{"compound": "a-Si3N4 slab terminated by NH2 (4.3 nm⁻²) and NH (4.3 nm⁻²)", "system": "reaction N-H* + Hf(NEtMe)4 → N-Hf(NEtMe)3* + HNEtMe (Hf(NEtMe)4 = tetrakis(ethylmethylamido)hafnium) at a full inhibitor layer of acetylacetone (enol) (bound by Hacac + NH2* → C5H7O2* + NH3; 3.4 per nm²), less one molecule per cell,, 10 Pa gas pressure, 1.16 nm² cell", "method": "transition-state theory on ωB97M-V//r²SCAN+rVV10", "remark": "not checked against measurements; from a constrained structure, not a true saddle; its edge-sharing tetrahedra may be unusually reactive; one patch of a glass that a learned potential made; the slab has a lower form; with estimated vibrations", "log10 of the reactive uptake coefficient at 250 °C": -21.4}
{"compound": "bare W(110)", "system": "reaction Hf(NO3)4 → HfN4O12* (with its ring open) at a full inhibitor layer of (dimethylamino)trimethylsilane (bound by SiMe3(NMe2) → SiC5H14N* + ½ H2; 2.0 per nm²), less one molecule per cell,, 1.48 nm² cell, gas at 10 Pa", "method": "transition-state theory on rev-vdW-DF2//r²SCAN+rVV10", "remark": "not checked against measurements; an upper limit; with estimated vibrations", "log10 of the reactive uptake coefficient at 250 °C": 0.0}
{"compound": "gas-phase conversion of ZrF4 to ZrF3I via protonolysis by HI with release of HF", "method": "transition-state theory with Eckart tunneling on ωB97M-V//ωB97X-D3(BJ)", "remark": "this method missed its lab check on rates", "log₁₀ reaction probability per collision (100 °C, high-pressure limit)": -8.2, "log₁₀ reaction probability per collision (200 °C, high-pressure limit)": -7.1, "log₁₀ reaction probability per collision (300 °C, high-pressure limit)": -6.4, "log₁₀ reaction probability per collision (400 °C, high-pressure limit)": -5.9}
{"compound": "amorphous Al2O3 with 7.2 OH/nm²", "system": "reaction [C2H3O2]* + Ru(EtCp)2 → EtCp* + [C2H3O2]Ru(EtCp)* (Ru(EtCp)2 = bis(ethylcyclopentadienyl)ruthenium) at a full inhibitor layer of acetic acid (bound by AcOH + OH* → C2H3O2* + H2O; 5.4 per nm²), 10 Pa gas pressure, 1.11 nm² cell", "method": "transition-state theory on optB88-vdW//r²SCAN+rVV10", "remark": "not checked against measurements; from a constrained structure, not a true saddle; one patch of a glass that a learned potential made; the reference layer relaxed to a lower form; the slab has a lower form; with estimated vibrations", "log10 of the reactive uptake coefficient at 250 °C": -46.3}
{"compound": "gas-phase reaction MoOCl4 + SiH(OSiH3)3 → MoO(Si(OSiH3)3)Cl3 + HCl", "system": "second reactant: a molecular model of a hydride; surface modeled: silica", "method": "transition-state theory with Eckart tunneling on ωB97M-V//ωB97X-D3(BJ) (ωB97X-V for some structures)", "remark": "not checked against measurements", "log₁₀ reaction probability per collision (100 °C, high-pressure limit)": -20.3, "log₁₀ reaction probability per collision (200 °C, high-pressure limit)": -17.2, "log₁₀ reaction probability per collision (300 °C, high-pressure limit)": -15.2, "log₁₀ reaction probability per collision (400 °C, high-pressure limit)": -13.7}
{"compound": "the gas-phase reaction Si(CH3)3(N(CH3)2) + cyclo[OSiH2OSiH2] → Si(CH3)3(OSiH2OSiH2N(CH3)2)", "system": "second reactant: a molecular model of a siloxane ring of two Si; surface modeled: silica", "method": "transition-state theory with Eckart tunneling on ωB97M-V//ωB97X-D3(BJ)", "remark": "not checked against measurements; overstated, as the saddle lies below the reactants", "log₁₀ reaction probability per collision (100 °C, high-pressure limit)": -8.0, "log₁₀ reaction probability per collision (200 °C, high-pressure limit)": -7.8, "log₁₀ reaction probability per collision (300 °C, high-pressure limit)": -7.7, "log₁₀ reaction probability per collision (400 °C, high-pressure limit)": -7.5}
{"compound": "amorphous Ta2O5 with 4.7 OH/nm²", "system": "reaction MoCl5 → MoCl4* + Cl* (with one of the surface's O pulled off it and onto the Mo in the product's settled form), 10 Pa gas pressure, 1.27 nm² cell", "method": "transition-state theory on r²SCAN+rVV10", "remark": "this method missed its lab check on sticking probabilities; a higher saddle may lie on the way; an upper limit; no saddle was found; one patch of a glass that a learned potential made; other bonds change too; the slab has a lower form", "log10 of the reactive uptake coefficient at 250 °C": 0.0}
{"compound": "gas-phase abstraction Ir(EtCp)(cod) + CH3 → Ir(cyclo[CH2CH2CHCHCH2CHCHCH])(EtCp) + CH4", "system": "cod: 1,5-cyclooctadiene", "method": "transition-state theory with Eckart tunneling on ωB97M-V//ωB97X-D3(BJ)", "remark": "not checked against measurements", "log₁₀ reaction probability per collision (100 °C, high-pressure limit)": -8.5, "log₁₀ reaction probability per collision (200 °C, high-pressure limit)": -7.7, "log₁₀ reaction probability per collision (300 °C, high-pressure limit)": -7.1, "log₁₀ reaction probability per collision (400 °C, high-pressure limit)": -6.7}
{"compound": "gas-phase reaction Ru(C2H5)Cp(CO) + Si(NH2)4 → RuH(NHSi(NH2)3)(C2H5)Cp(CO)", "system": "second reactant: a molecular model of an amino group; surface modeled: silicon nitride", "method": "transition-state theory with Eckart tunneling on ωB97M-V//ωB97X-D3(BJ)", "remark": "not checked against measurements", "log₁₀ reaction probability per collision (100 °C, high-pressure limit)": -18.3, "log₁₀ reaction probability per collision (200 °C, high-pressure limit)": -15.8, "log₁₀ reaction probability per collision (300 °C, high-pressure limit)": -14.1, "log₁₀ reaction probability per collision (400 °C, high-pressure limit)": -12.9}
{"compound": "addition reaction MoO2I2 + SiH4 → MoO(SiH3)(OH)I2 in the gas phase", "method": "transition-state theory with Eckart tunneling on ωB97M-V//ωB97X-D3(BJ)", "remark": "not checked against measurements; may be far slower at low pressure", "log₁₀ reaction probability per collision (100 °C, high-pressure limit)": -27.9, "log₁₀ reaction probability per collision (200 °C, high-pressure limit)": -23.0, "log₁₀ reaction probability per collision (300 °C, high-pressure limit)": -19.7, "log₁₀ reaction probability per collision (400 °C, high-pressure limit)": -17.3}
{"compound": "pristine Mo(110)", "system": "reaction imidazole → C3H3N2* + H* (by C-H scission), 10 Pa gas pressure, 1.12 nm² cell", "method": "transition-state theory on optB88-vdW//r²SCAN+rVV10", "remark": "r2SCAN+rVV10 missed its lab check on sticking probabilities; an upper limit; no saddle was found", "log10 of the reactive uptake coefficient at 250 °C": 0.0}
{"compound": "Cu2O(100) with a bridging OH density of 5.6 nm⁻², as a model of the native oxide on Cu", "system": "reaction O-H* + Zr(NMe2)4 → O-Zr(NMe2)3* + HNMe2 (Zr(NMe2)4 = tetrakis(dimethylamido)zirconium), 10 Pa gas pressure, 1.43 nm² cell", "method": "transition-state theory on optB88-vdW//r²SCAN+rVV10", "remark": "r2SCAN+rVV10 missed its lab check on sticking probabilities; a higher saddle may lie on the way; an upper limit; no saddle was found", "log10 of the reactive uptake coefficient at 250 °C": 0.0}
{"compound": "gas-phase ligand exchange Si(CH3)3(N(CH3)2) + Al(CH3)3 → Si(CH3)4 + Al(N(CH3)2)(CH3)2", "method": "transition-state theory with Eckart tunneling on ωB97M-V//ωB97X-D3(BJ)", "remark": "not checked against measurements", "log₁₀ reaction probability per collision (100 °C, high-pressure limit)": -17.3, "log₁₀ reaction probability per collision (200 °C, high-pressure limit)": -15.3, "log₁₀ reaction probability per collision (300 °C, high-pressure limit)": -14.0, "log₁₀ reaction probability per collision (400 °C, high-pressure limit)": -13.0}
{"compound": "gas-phase conversion of WF6 to W(CH3O)F5 via protonolysis by CH3OH with release of HF", "method": "transition-state theory with Eckart tunneling on ωB97M-V//ωB97X-D3(BJ)", "remark": "this method missed its lab check on rates", "log₁₀ reaction probability per collision (100 °C, high-pressure limit)": -12.3, "log₁₀ reaction probability per collision (200 °C, high-pressure limit)": -10.7, "log₁₀ reaction probability per collision (300 °C, high-pressure limit)": -9.6, "log₁₀ reaction probability per collision (400 °C, high-pressure limit)": -8.9}
{"compound": "gas-phase ligand exchange Ru(EtCp)2 + AlH3 → RuH(EtCp) + AlH2(EtCp)", "method": "transition-state theory with Eckart tunneling on ωB97M-V//ωB97X-D3(BJ)", "remark": "not checked against measurements; in ωB97M-V at 300 °C it's limited by the products' separation, so only an upper bound", "log₁₀ reaction probability per collision (100 °C, high-pressure limit)": -34.9, "log₁₀ reaction probability per collision (200 °C, high-pressure limit)": -26.7, "log₁₀ reaction probability per collision (300 °C, high-pressure limit)": -21.4, "log₁₀ reaction probability per collision (400 °C, high-pressure limit)": -17.6}
{"compound": "pristine (100) surface of TiN", "system": "reaction Ru(tmm)(CO)3 → Ru(tmm)(CO)2* + CO* (Ru(tmm)(CO)3 = tricarbonyl(trimethylenemethane)ruthenium) at a full inhibitor layer of pivalic acid (bound by tBuCOOH → C5H9O2* + ½ H2; 3.9 per nm²), 10 Pa gas pressure, 1.78 nm² cell", "method": "transition-state theory on rev-vdW-DF2//r²SCAN+rVV10", "remark": "not checked against measurements; from a constrained structure, not a true saddle; the reference layer relaxed to a lower form; with estimated vibrations", "log10 of the reactive uptake coefficient at 250 °C": -63.2}
{"compound": "gas-phase conversion of WF6 to WF5I via protonolysis by HI with release of HF", "method": "transition-state theory with Eckart tunneling on ωB97M-V//ωB97X-D3(BJ)", "remark": "this method missed its lab check on rates; part of the path wasn't followed, so the barrier may be higher", "log₁₀ reaction probability per collision (100 °C, high-pressure limit)": -21.4, "log₁₀ reaction probability per collision (200 °C, high-pressure limit)": -17.6, "log₁₀ reaction probability per collision (300 °C, high-pressure limit)": -15.1, "log₁₀ reaction probability per collision (400 °C, high-pressure limit)": -13.3}
{"compound": "gas-phase protolysis Ir(MeCp)(cod) + CH3OH → Ir(CH3O)(cod) + MeCpH", "system": "MeCpH: 1-methylcyclopentadiene, cod: 1,5-cyclooctadiene", "method": "transition-state theory with Eckart tunneling on ωB97M-V//ωB97X-D3(BJ)", "remark": "this method missed its lab check on rates; part of the path wasn't followed, so the barrier may be higher", "log₁₀ reaction probability per collision (100 °C, high-pressure limit)": -25.8, "log₁₀ reaction probability per collision (200 °C, high-pressure limit)": -20.1, "log₁₀ reaction probability per collision (300 °C, high-pressure limit)": -16.7, "log₁₀ reaction probability per collision (400 °C, high-pressure limit)": -14.8}
{"compound": "gas-phase ligand exchange MoH2Cp2 + SiH2I2 → MoHCp2I + SiH3I", "method": "transition-state theory with Eckart tunneling on ωB97M-V//ωB97X-D3(BJ)", "remark": "not checked against measurements; part of the path wasn't followed, so the barrier may be higher", "log₁₀ reaction probability per collision (100 °C, high-pressure limit)": -18.3, "log₁₀ reaction probability per collision (200 °C, high-pressure limit)": -15.6, "log₁₀ reaction probability per collision (300 °C, high-pressure limit)": -13.9, "log₁₀ reaction probability per collision (400 °C, high-pressure limit)": -12.7}
{"compound": "gas-phase reaction C6H5NH2 + cyclo[NHSiH2NHSiH2] → C6H5NHSiH2NHSiH2NH2", "system": "second reactant: a molecular model of a silazane ring of two Si; surface modeled: silicon nitride", "method": "transition-state theory with Eckart tunneling on ωB97M-V//ωB97X-D3(BJ)", "remark": "not checked against measurements; a structure keeps a stray imaginary mode", "log₁₀ reaction probability per collision (100 °C, high-pressure limit)": -15.1, "log₁₀ reaction probability per collision (200 °C, high-pressure limit)": -13.3, "log₁₀ reaction probability per collision (300 °C, high-pressure limit)": -12.1, "log₁₀ reaction probability per collision (400 °C, high-pressure limit)": -11.2}
{"compound": "the gas-phase reaction NH3 + Si(OH)(OSiH3)3 → H2O + Si(NH2)(OSiH3)3", "system": "second reactant: a molecular model of a lone silanol; surface modeled: silica", "method": "transition-state theory with Eckart tunneling on ωB97M-V//ωB97X-D3(BJ)", "remark": "not checked against measurements", "log₁₀ reaction probability per collision (100 °C, high-pressure limit)": -24.6, "log₁₀ reaction probability per collision (200 °C, high-pressure limit)": -20.6, "log₁₀ reaction probability per collision (300 °C, high-pressure limit)": -18.0, "log₁₀ reaction probability per collision (400 °C, high-pressure limit)": -16.2}
{"compound": "gas-phase silylation reaction CrO2Cl2 + Si2H6 → CrO2(SiH3)Cl + SiH3Cl", "method": "transition-state theory with Eckart tunneling on ωB97M-V//ωB97X-D3(BJ)", "remark": "not checked against measurements", "log₁₀ reaction probability per collision (100 °C, high-pressure limit)": -25.1, "log₁₀ reaction probability per collision (200 °C, high-pressure limit)": -20.9, "log₁₀ reaction probability per collision (300 °C, high-pressure limit)": -18.2, "log₁₀ reaction probability per collision (400 °C, high-pressure limit)": -16.2}
{"compound": "hydroxylated monoclinic ZrO2(-111), with 4.5 bridging OH per nm²", "system": "reaction Ru(tmm)(CO)3 → Ru(tmm)(CO)2* + CO (Ru(tmm)(CO)3 = tricarbonyl(trimethylenemethane)ruthenium) at a full inhibitor layer of acetic acid (bound by AcOH + OH* → C2H3O2* + H2O; 4.5 per nm²), less one molecule per cell,, 1.33 nm² cell, gas at 10 Pa", "method": "transition-state theory on r²SCAN+rVV10", "remark": "not checked against measurements; no saddle was found; the products lie above the transition state; with estimated vibrations", "log10 of the reactive uptake coefficient at 250 °C": -15.0}
{"compound": "the gas-phase oxidative addition NbCp(CO)3 + SiH4 → NbH(SiH3)Cp(CO)3", "method": "transition-state theory with Eckart tunneling on ωB97M-V//ωB97X-D3(BJ)", "remark": "this method missed its lab check on rates; in ωB97M-V at 300 °C it's limited by collisions, so only an upper bound; overstated, as the saddle lies below the reactants; may be far slower at low pressure", "log₁₀ reaction probability per collision (100 °C, high-pressure limit)": 0.0, "log₁₀ reaction probability per collision (200 °C, high-pressure limit)": 0.0, "log₁₀ reaction probability per collision (300 °C, high-pressure limit)": 0.0, "log₁₀ reaction probability per collision (400 °C, high-pressure limit)": 0.0}
{"compound": "wurtzite CoO(0001) with 5.7 bridging OH per nm² (a model of cobalt's native oxide)", "system": "reaction BuPO3H2 → O2P(OH)Bu* + H* (by O-H scission; BuPO3H2 = butylphosphonic acid), 1.40 nm² cell, gas at 10 Pa", "method": "transition-state theory on rev-vdW-DF2//r²SCAN+rVV10", "remark": "this method missed its lab check on sticking probabilities; an upper limit; no saddle was found; this method nearly closes the oxide's gap", "log10 of the reactive uptake coefficient at 250 °C": 0.0}
{"compound": "exchange reaction AlH(CH3)2(g) + Zn(C2H5)2(g) → AlH(C2H5)(CH3)(g) + Zn(C2H5)(CH3)(g)", "method": "transition-state theory with Eckart tunneling on ωB97M-V//ωB97X-D3(BJ)", "remark": "not checked against measurements; part of the path wasn't followed, so the barrier may be higher; overstated, as the saddle lies below the reactants; another path may be far faster", "log₁₀ reaction probability per collision (100 °C, high-pressure limit)": -1.0, "log₁₀ reaction probability per collision (200 °C, high-pressure limit)": -2.1, "log₁₀ reaction probability per collision (300 °C, high-pressure limit)": -2.8, "log₁₀ reaction probability per collision (400 °C, high-pressure limit)": -3.2}
{"compound": "gas-phase abstraction Al(CH3CH(CH3)O)(CH3)2 + CH3 → Al(CH3CH(CH2)O)(CH3)2 + CH4", "method": "transition-state theory with Eckart tunneling on ωB97M-V//ωB97X-D3(BJ)", "log₁₀ reaction probability per collision (100 °C, high-pressure limit)": -11.2, "log₁₀ reaction probability per collision (200 °C, high-pressure limit)": -10.0, "log₁₀ reaction probability per collision (300 °C, high-pressure limit)": -9.2, "log₁₀ reaction probability per collision (400 °C, high-pressure limit)": -8.5}
{"compound": "gas-phase abstraction Ir(acac)(cod) + OH → Ir(cyclo[CH2CH2CHCHCH2CHCHCH])(acac) + H2O", "system": "acac: acetylacetonate, cod: 1,5-cyclooctadiene", "method": "transition-state theory with Eckart tunneling on ωB97M-V//ωB97X-D3(BJ)", "remark": "not checked against measurements; overstated, as the saddle lies below the reactants", "log₁₀ reaction probability per collision (100 °C, high-pressure limit)": -2.0, "log₁₀ reaction probability per collision (200 °C, high-pressure limit)": -2.4, "log₁₀ reaction probability per collision (300 °C, high-pressure limit)": -2.6, "log₁₀ reaction probability per collision (400 °C, high-pressure limit)": -2.8}
{"compound": "amorphous HfO2 with 6.7 OH/nm²", "system": "reaction O-H* + Zr(NMe2)4 → O-Zr(NMe2)3* + HNMe2 (Zr(NMe2)4 = tetrakis(dimethylamido)zirconium), 10 Pa gas pressure, 1.19 nm² cell", "method": "transition-state theory on rev-vdW-DF2//r²SCAN+rVV10", "remark": "this method missed its lab check on sticking probabilities; an upper limit; no saddle was found; one patch of a glass that a learned potential made; with estimated vibrations", "log10 of the reactive uptake coefficient at 250 °C": 0.0}
{"compound": "pristine Cu(111)", "system": "reaction C5HF6O2* + H2O → Hhfac + OH* at a full inhibitor layer of hexafluoroacetylacetone (enol) (bound by Hhfac → C5HO2F6* + ½ H2; 2.7 per nm²), 10 Pa gas pressure, 1.48 nm² cell", "method": "transition-state theory on optB88-vdW//r²SCAN+rVV10", "remark": "r2SCAN+rVV10 missed its lab check on layers' densities and losses", "log10 of the reactive uptake coefficient at 250 °C": -10.4}
{"compound": "pristine Ru(0001)", "system": "reaction MoCl5 → MoCl4* + Cl* at a full inhibitor layer of aniline (bound by aniline → C6H6N* + ½ H2; 1.9 per nm²), 10 Pa gas pressure, 1.57 nm² cell", "method": "transition-state theory on rev-vdW-DF2//r²SCAN+rVV10", "remark": "not checked against measurements; an unconfirmed saddle; the inhibitors move aside, over an unknown barrier; with estimated vibrations", "log10 of the reactive uptake coefficient at 400 °C": 0.0}
{"compound": "gas-phase conversion of SiH2Cl2 to SiH2ClN(CH3)2 via protonolysis by HN(CH3)2 with release of HCl", "method": "transition-state theory with Eckart tunneling on ωB97M-V//ωB97X-D3(BJ)", "remark": "this method missed its lab check on rates", "log₁₀ reaction probability per collision (100 °C, high-pressure limit)": -6.1, "log₁₀ reaction probability per collision (200 °C, high-pressure limit)": -6.0, "log₁₀ reaction probability per collision (300 °C, high-pressure limit)": -5.8, "log₁₀ reaction probability per collision (400 °C, high-pressure limit)": -5.7}